Simulation summary

HSEsol predicts that AsSeBr (space group P3m1) has a theoretical smallest valence-to-conduction band gap at the same k-point of 1.654 eV and a median optical transition energy of 3.869 eV.
DFT (PBEsol) predicts that Ba₄PtAg (space group C2/m) has a cell volume per atom of 45.6 Å³/atom.
DFT (PBEsol) gives Zr₂N₂Te (space group Immm) a ΔE_f of -1.50 eV per atom.
HSE06 hybrid DFT predicts that In₄SnSe₈ (space group R3m) (uniaxial strain ∥ [11̄00]: -1.5%) has a theoretical VBM–CBM gap of 0.42 eV.